Calculated properties

crystal; symmetry; system; method; remark; result
the reaction Rh(acac)3* → Rh(acac)2* + acac* on Rh(111) precovered with 7.6 H per nm²; -; 1.57 nm² cell, acac: acetylacetonate; harmonic transition-state theory on RPBE//rev-vdW-DF2; "no saddle, and the path may rise further; may be too fast, as any rise to the separated fragments isn't counted; the reactant is unbound in this method, so this means little"; "base-10 logarithm of the forward reaction rate constant in s⁻¹ at 200 °C 1.0; base-10 logarithm of the forward reaction rate constant in s⁻¹ at 300 °C 3.2; base-10 logarithm of the forward reaction rate constant in s⁻¹ at 400 °C 4.7"
low-density amorphous structure of InGaZnO₄ at 5.24 grams per cubic centimetre; -; "Zn atom (bonded to 4 O; 3.54 Å from the defect) at interstitial H (charge +1; as a hydroxyl; nearest metals Ga at 2.3 Å, Zn at 2.6 Å, Zn at 2.8 Å, Ga at 3.3 Å and In at 3.5 Å)"; r²SCAN; "not checked against measurements; a learned potential made the glass; without the cell's charged background, about 0.2 eV higher per unit of positive charge; with the core hole its sign may differ"; "initial-state contribution to the Zn 1s binding energy shift from the average over Zn atoms in the defect-free film -0.19 eV; defect-induced initial-state shift in the Zn 1s binding energy of the same atom -0.11 eV"
Ti-alloyed polar Pca2₁ Hf₀.₅Zr₀.₅O₂ with Ti on 6.25% of cation sites; -; clamped to the polar phase's (001) plane at -1% biaxial strain, in its own lowest orientation, one quasi-random Hf15Zr15Ti2O64 cell; HSE06 on r2SCAN+rVV10 geometries; not checked against measurements; "energy of the highest filled state with respect to the polar Pca2_1 film's, with the anions as the alignment reference 0.00 eV; conduction band minimum relative to that of the polar Pca21 film (aligned at the anions) 0.00 eV"
L12 Pt₃Ga; Pm-3m; r2SCAN structure; PBEsol; the lattice has imaginary phonons at 295 K in one or more functionals; v_F (Fermi-surface average) 3.79 ×10⁵ m/s